Simulation summary

Calculations on Cs2PdAs2 (space group No. 63) with hybrid DFT (HSE06) yield a calculated band gap Eg of 1.41 eV.
Calculations on Hf2AlC MAX phase with DFT (r2SCAN) yield an elastic shear modulus of 114 GPa and a tensile modulus of 271 GPa.